DFT results

- corundum (Al2O3), C substituting for Al adjacent to an Al vacancy defect, charge +1, spin 3/2, about C1 symmetry, nucleus: O with 4 Al at 1.86 to 2.04 Å, 6.26 Å from the atom with the most spin: r2SCAN on HSE06 geometries (remark: a state with opposed spins is lower; the ground state is unsure) ¹⁷O quadrupole coupling constant 3.12 MHz, site spin magnetisation (Voronoi-cell integration) 0.140 electrons
- NbCl5 on p(2×2)-O/Ir(111), 0.25 ML O in fcc hollows, coverage 0.98 per nm², reacted: split into NbCl4 (on Ir and O) and Cl (on Ir), 1 Nb-Cl bond opened: rev-vdW-DF2 (remark: not checked against measurements; other products may be lower) energy of reactive adsorption from the gas phase, negative for exothermic adsorption -2.98 eV
- cyclo[C(CH2CH3)(SiH3)CHCHCHCH](a) → cyclo[C(CH2CH3)(SiH2)CHCHCHCH](a) + H(a) step on a CoSi2(111) slab with Si termination: RPBE//rev-vdW-DF2 (remark: the reactant is unbound in this method, so this means little) energy barrier for the surface reaction from the adsorbed initial state 1.06 eV
- gaseous Pt(cod)⁺, doublet, cation of: (1,5-cyclooctadiene)platinum: ωB97X-D3(BJ) zero-point energy correction 5.013 eV
- Ge (space group Fd-3m), sessile Lomer edge dislocation, Burgers vector 1/2⟨110⟩, line along ⟨110⟩, glide plane (001), core structure: 5/7 ring, dipole array with cores 20 Å apart: dielectric-dependent r2SCAN hybrid on r2SCAN geometries (remark: the same calculation in HSE06 missed its lab check; the cell has little or no gap, so it may not be converged; an electronic state is unsure; the crystal between the cell's cores is strongly sheared) topmost filled level measured from the top of the bulk valence band, at a bulk gap of 0.59 eV 0.03 eV, lowest unoccupied level relative to the bulk VBM (bulk band gap 0.59 eV) 0.17 eV
- amorphous indium gallium zinc oxide with an atomic ratio of In:Ga:Zn = 1:1:2, Zn atom (bonded to 4 O; 3.43 Å from the defect) at interstitial H (charge -1; as H on metal; nearest metals Zn at 1.7 Å, In at 1.9 Å, Zn at 2.7 Å, Ga at 2.9 Å and Zn at 3.4 Å): HSE06 on r2SCAN geometries (remark: such values missed their lab check; a learned potential made the glass; usually not the lowest form at this charge; includes a lasting rearrangement of the glass) C_Q (e²qQ/h) of ⁶⁷Zn 20.9 MHz
- a 5-layer stack of MoS2 in AbA CaC AbA CaC AbA stacking, sites lettered from the bottom, anions in capitals: rev-vdW-DF2 with spin-orbit coupling (remark: not checked against measurements) electrostatic potential offset of layer 2 relative to layer 1 (averaged over each layer's atoms, layers labelled from the bottom) 70.0 mV, electrostatic potential offset of layer 3 relative to layer 2 (averaged over each layer's atoms, layers labelled from the bottom) -60.0 mV, electrostatic potential offset of layer 4 relative to layer 3 (averaged over each layer's atoms, layers labelled from the bottom) 60.0 mV, electrostatic potential offset of layer 5 relative to layer 4 (averaged over each layer's atoms, layers labelled from the bottom) -70.0 mV
- amorphous HfO2 bearing 6.7 OH groups per square nanometer, C atom (bonded to 2 H and 2 C; one of 2 alike) of intact adsorbed butanal, adsorption density 0.84 nm⁻²: r2SCAN ΔSCF on r2SCAN+rVV10 geometries (remark: its lab check passed, but had no case like this; one small patch, and a learned potential made the glass; a bond of the surface opens) C 1s binding energy (referenced to the vacuum level of the adsorbate-free surface, calibrated to one measured line) 289.42 eV
- MoSi2 (space group I4/mmm), free-standing 0.39 nm thick (001) film, 3 atomic layers, both faces Si-terminated and cut 1.29 Å above the next Mo layer, 300 K, current along [010]: RPBE on rescaled r2SCAN geometries (remark: not checked against measurements; the relaxation wasn't fully converged; functionals differ widely on its moments) ballistic conductance per unit width 8.05 G₀/nm, ballistic conductance per unit cross-sectional area 1.58 ×10¹⁵ S/m², ballistic conductance per unit area normalised by its bulk value 14.2, σ/σ_bulk (same constant τ) 11.9, relative contribution of the majority spin channel to the total ballistic conductance 51 %
- amorphous indium gallium zinc oxide with an atomic ratio of In:Ga:Zn = 1:1:4, O atom (bonded to 1 Ga and 3 Zn at 1.90 to 2.08 Å), quenched sample no. 4, free of defects: LAK on r2SCAN geometries (remark: such values missed their lab check; a learned potential made the glass) electric quadrupole coupling constant C_Q of the O-17 nucleus -3.48 MHz
- gas-phase dissociation CHCl=CHCl → CHClCH + Cl, parent molecule: (Z)-1,2-dichloroethylene: r2SCAN-D4//ωB97X-D3(BJ) (remark: not checked against measurements) 0 K bond dissociation energy 3.90 eV
- Al2O3/SiO2 on a (001)-oriented silicon substrate, O atom (bonded to 2 Si at 1.59 to 1.62 Å with an angle of 128°; 2.4 Å into the amorphous SiO2 from the Si/SiO2 interface at the channel's upper face) in a stack: HSE06 ΔSCF (remark: atoms' shifts narrowly missed their lab check; one small model of the interface) ΔEB(O 1s) relative to the average inside the amorphous SiO2 on the upper channel face -0.20 eV
- H-covered diamond(111), reaction CH3(g) + H* → CH4(g) (abstraction by a radical) at a surface C atom, 0.88 nm² surface cell: r2SCAN+rVV10 ZPE contribution to the surface reaction barrier Ea, referenced to the adsorbed reactant -0.08 eV, ZPE contribution to the saddle-point energy relative to the separated reactants -0.04 eV, ZPE shift of the initial-state adsorption energy (before reaction) 0.04 eV, change in zero-point energy from the separated reactants to the separated products 0.06 eV
- a-InGaZnO4 (low density, 5.24 g/cc), O atom (neighbours Zn at 1.88 Å (which has 3 O), Zn at 1.89 Å (4 O), Zn at 2.08 Å (4 O), In at 2.17 Å (5 O)), quenched sample no. 1, free of defects: r2SCAN ΔSCF (remark: not checked against measurements; a learned potential made the glass) O 1s core-level shift (CLS) from the mean O binding energy in the pristine film 0.39 eV
- asymmetric 54.0° grain boundary (-2 -11 8)/(-4 -1 2) (Σ63) in L12 Al3Sc: DFT (PBEsol) (remark: not checked against measurements) specific grain boundary energy 1.13 J/m2
- the gas-phase dissociative electron attachment e⁻ + AsH2(NCO) → AsH(NCO) + H⁻: r2SCAN-D4//ωB97X-D3(BJ) (remark: not checked against measurements) reaction threshold energy from thermochemistry at 0 K 2.15 eV